formula; space group; functional; mean density of states in a window of roughly ±0.4 eV centred on E_F [states/eV per atom]
Al7N3As3Sb; Imm2; r2SCAN; 0.109